Crystal, Symmetry, Case, Method, Remark, Surface energy [J/m²]
monoclinic LaRhGe, C2/m, "(001) surface plane, 15.6 Å thick film", r²SCAN+SOC, doubtful: it includes the strain energy of another functional's geometry, 0.9
CuIn2Se3Cl, Cm, "(010) surface, 8.2 Å film", PBEsol, -, 0.4
tetragonal YbFe2Ge2, I4/mmm, "(100) surface plane, 7.7 Å thick film", HSE06, doubtful: it includes the strain energy of another functional's geometry, 1.1
trigonal Ge3SeTe2, P3m1, "(11-20) surface plane, 10.2 Å thick film", LDA, doubtful: it includes the strain energy of another functional's geometry, 0.5